{"compound": "polar orthorhombic (Pca21) HfO2 with Y on 6.25% of the cation sites and F on 3.12% of the anion sites", "system": "stress-free, one quasi-random Hf30Y2O62F2 cell, uniform polarization reversal through the tetragonal structure", "method": "r2SCAN+rVV10", "remark": "the tetragonal structure is distorted", "average anion displacement during polarization switching, measured against the cations [Å]": 0.559, "anion effective charge Z_eff averaged over its displacement [e]": -1.87}
{"compound": "TiSi2", "space_group": "Fddd, #70", "system": "vacancy-mediated Hf diffusion, on the Ti sublattice, in a pair with one Ti vacancy, cell setting with a < b < c", "method": "PBEsol on r2SCAN geometries", "remark": "not checked against measurements; an upper bound; activation energies built on it missed their lab check", "energy barrier for migration parallel to [011] [eV]": 4.00, "upper bound on the 3D migration barrier [eV]": 4.61, "energy of the highest solute–vacancy exchange transition state above the lowest-energy solute–vacancy pair [eV]": 3.84}
{"compound": "Ir", "space_group": "Fm-3m", "system": "N trapped at a vacancy, N next to 3 Ir, including the vacancy's formation, N taken from N2 gas", "method": "DFT (r2SCAN)", "remark": "not checked against measurements", "E_sol (no ZPE) [eV]": 3.78, "E_sol (with ZPE) [eV]": 3.79}
{"compound": "[Sn(CH3N5)(OH)(H2O)2]⁺ cation in water", "system": "seesaw, singlet, ligand bound by 1 ring N, protonated at ring N; ligand, in any protonation state: 5-aminotetrazolate", "method": "B3LYP-D4/C-PCM with 12 explicit outer waters", "mean length of the bonds between Sn and the ligand's endocyclic N [Å]": 2.336, "average Sn–O(hydroxide) bond length [Å]": 2.090, "⟨r(Sn–OH2)⟩ [Å]": 2.539, "number of hydrogen bonds donated to outer-sphere water molecules": 7, "number of hydrogen bonds accepted from outer-sphere water molecules": 3}
{"compound": "amorphous 1:1:2 indium-gallium-zinc oxide", "system": "O atom (bonded to 1 Ga and 2 Zn; 3.08 Å from the defect) at an O vacancy holding one H (charge +1; as H on metal; the missing O was bonded to 1 In, 1 Ga and 2 Zn; nearest metals In at 2.0 Å, Zn at 2.3 Å, Zn at 2.4 Å, Ga at 2.7 Å and Zn at 3.5 Å)", "method": "LAK on r2SCAN geometries", "remark": "such values missed their lab check; a learned potential made the glass; includes a lasting rearrangement of the glass", "¹⁷O quadrupole coupling constant (C_Q) [MHz]": 4.66}
{"compound": "β-Si3N4(0001) with 6.0 NH2 and 6.0 NH per nm²", "system": "etch step (*N)2SiF2 + H(g) → (*N)SiF2• + *NH (H• breaking the Si-N back bond, from the N side; once the site has reacted with 1 HF; the site also has a dative bond to *NH2), 1.50 nm² cell", "method": "r2SCAN+rVV10", "remark": "this method missed its lab check on barriers; its electronic state is in doubt; semilocal DFT tends to lower or remove radicals' barriers", "reverse barrier [eV]": 0.49}
{"compound": "Cl dopant at the O site of amorphous Ga-Zn-O with cation ratio Ga:Zn = 1:2", "system": "O site originally coordinated by Ga (1.89 Å) and three Zn (1.96, 2.01, 2.02 Å), EF at the CBM, referenced to ½Cl2 and ½O2", "method": "DD-PBE0", "remark": "a learned potential made the glass; not checked against measurements; one site in one model; the ion has left its site, so it's more like an interstitial near a neutral vacancy; includes a lasting rearrangement of the glass", "formation energy at charge -1 [eV]": 2.10}
{"compound": "fourth transition state in the aqueous cleavage of the Zr-O bond of Zr(OH)3-OZr(OH)3 (a cluster model of ZrO2) by H2O2 (keeping its O-O bond)", "system": "3 further explicit waters, etchant at 1 mol/L, a path on which the metal first binds the new group; at this point: Zr-O breaks", "method": "ωB97M-V/SMD//B3LYP-D4", "Zr–O(leaving group) Wiberg bond index": 0.04, "intrinsic atomic orbital (IAO) charge on the Zr center [e]": 1.73, "intrinsic atomic orbital (IAO) charge of the departing oxygen [e]": -0.85}
{"compound": "gas-phase dissociation TaF5(OMe2) → TaF4(OMe2) + F", "method": "PBE0-D3(BJ)//ωB97X-D3(BJ)", "remark": "not checked against measurements", "energy required to break the bond at T = 0 K [eV]": 6.16}
{"compound": "underdense amorphous InGaZnO4 of density 5.53 g/cm³", "system": "O atom (bonded to 1 In, 1 Ga and 2 Zn; 2.89 Å from the defect) at interstitial H (charge -1; as H on metal; nearest metals Zn at 1.6 Å, Zn at 1.7 Å, In at 2.3 Å, Ga at 3.3 Å and Zn at 3.5 Å)", "method": "HSE06 on r2SCAN geometries", "remark": "such values missed their lab check; a learned potential made the glass; usually not the lowest form at this charge; the sign means little, as η is near 1", "¹⁷O quadrupole coupling constant (C_Q) [MHz]": 1.74}
{"compound": "Si4O5N2/Si(001) interface", "system": "Si dangling bond (backed by three Si, a model of the Pb1 centre) near the interface, 1.0 Å into the Si from interface 2, total charge 0, reaction: among the atoms of Si-F + H2O, a step that breaks Si-F and Si-O and forms Si-O and Si-F", "method": "r2SCAN+rVV10", "remark": "one path at one site in one model; not checked against measurements", "ΔEIS relative to a lone neutral passivated DB and H2O gas [eV]": -0.54, "energy of the reaction end point, taking the isolated charge-neutral passivated site plus H2O(g) as zero [eV]": 0.26}
{"compound": "bare Mo(110)", "system": "reaction Hf(NMe2)4 → Hf(NMe2)3* + NMe2* (Hf(NMe2)4 = tetrakis(dimethylamido)hafnium) at a full inhibitor layer of ethanol (bound by EtOH → C2H5O* + ½ H2; 5.9 per nm²), 1.54 nm² cell", "method": "r2SCAN+rVV10", "transition-state Hf–N distance (reacting atoms) [Å]": 3.19, "transition-state N–Mo distance (reacting atoms) [Å]": 2.33}
{"compound": "PdAl", "space_group": "P213", "system": "(201) surface, outer planes as cut: Pd/Pd/Pd/Al at depths of 0.0/0.4/0.6/0.8 Å", "method": "r2SCAN+rVV10//rev-vdW-DF2", "remark": "not checked against measurements", "workfunction [eV]": 4.30}
{"compound": "AlSc", "space_group": "Pm-3m, #221", "method": "r2SCAN+rVV10 on rescaled r2SCAN geometries", "heat of formation [eV atom⁻¹]": -0.49}
{"compound": "bare α-Al2O3(0001)", "system": "ordered monolayer of the amine C18H39N (R-NH2 → RNH2*, R = octadecyl), 3.41 molecules per nm², 2 per cell", "method": "BEEF-vdW on rev-vdW-DF2 geometries", "remark": "not checked against measurements", "energy of reaction per attached molecule starting from the unfunctionalised substrate and the gas (negative if downhill) [eV]": -2.67}
{"compound": "gas-phase electron-impact dissociative ionization AlH2(CF3) + e⁻ → AlH(CF3)⁺ (rearranged) + H + 2e⁻", "method": "B2GP-PLYP-D3(BJ)//ωB97X-D3(BJ)", "remark": "not checked against measurements", "thermochemical reaction threshold ΔE(0 K) [eV]": 9.58}
{"compound": "amorphous indium-gallium oxide (1:1 In:Ga)", "system": "mean spectrum of 8 random O atoms, defect-free quenched configuration #2, spectral broadening 1 eV, measured ZnO peak used as the energy calibration standard", "method": "r2SCAN with half a core hole", "remark": "such values missed their lab check; a learned potential made the glass", "rising-edge energy at 0.25 Mb in the O K-edge absorption spectrum [eV]": 531.89, "intensity-weighted mean energy of the O K-edge absorption (528–548 eV) [eV]": 538.80, "oxygen K-edge absorption peak energy (1st of 2 peaks) [eV]": 535.2, "E_peak (O K-edge XAS, 2nd of 2 peaks) [eV]": 538.2}
{"compound": "Zr-doped layered hexagonal Al0.75Sc0.25N with charge-compensating cation vacancies (Zr on 6.25%, vacancies on 2.08% of cation sites), layers held flat", "system": "cell and ions relaxed to zero stress, single Al32Sc12Zr3N48 SQS cell", "method": "HSE06 on r2SCAN+rVV10 geometries", "remark": "this method missed its lab check", "calculated band gap Eg (counting any defect levels) [eV]": 2.84}
{"compound": "I⁻ + CH⁺ ion-pair channel of gas-phase CHI under electron impact", "method": "B2GP-PLYP-D3(BJ)//ωB97X-D3(BJ)", "remark": "not checked against measurements; a ground state's spin is unsure", "thermochemical reaction threshold ΔE(0 K) [eV]": 10.48}
{"compound": "O atom elimination from MoOS upon gas-phase electron capture to leave the MoS⁻ anion", "method": "r2SCAN-D4//ωB97X-D3(BJ)", "remark": "not checked against measurements", "thermochemical reaction threshold ΔE(0 K) [eV]": 4.84}
{"compound": "single Ru atom adsorbed at a close-packed step of W(110)", "method": "transition-state theory on RPBE with r2SCAN+rVV10's prefactor", "remark": "the same calculation in r2SCAN+rVV10 missed its lab check on barriers", "k_edge per path for hopping along the step foot (T = 25 °C) [s⁻¹]": 31, "k_edge per path for hopping along the step foot (T = 100 °C) [s⁻¹]": 5000, "k_edge per path for hopping along the step foot (T = 250 °C) [s⁻¹]": 1.7e+06, "k_edge per path for hopping along the step foot (T = 400 °C) [s⁻¹]": 4.1e+07}
{"compound": "hydrogen-covered Si0.5Ge0.5 (001) surface with 2×1 periodicity, apart from the reaction site, with in-plane lattice constrained to silicon (ε = −2.0%)", "system": "reaction Si2H6(g) → SiH3* + SiH3* (dissociative adsorption) at the two atoms of one dimer (bare Si and bare Si), cell cross-section 2.36 nm² parallel to the surface", "method": "r2SCAN+rVV10", "remark": "one random arrangement of the alloy", "Si-Si distance at the transition state (a bond that the reaction forms, shorter of two) [Å]": 2.63, "Si-Si distance at the transition state (a bond that the reaction forms, longer of two) [Å]": 2.84, "transition-state interatomic distance of the Si–Si bond broken in the reaction [Å]": 2.48, "lower limit of the transition-state imaginary frequency [1/cm]": 244}
{"compound": "Cu8Cs3Se6", "space_group": "C2/m, #12", "system": "r2SCAN-relaxed structure, b < c < a", "method": "DFT (r2SCAN)", "average carrier speed at the Fermi level [×10⁵ m/s]": 2.45}
{"compound": "CrB-type CaSi", "system": "r2SCAN cell and atomic positions, with b > a > c", "method": "DFT (r2SCAN)", "G/A (ballistic) across (111) [×10¹⁵ S/m²]": 0.273}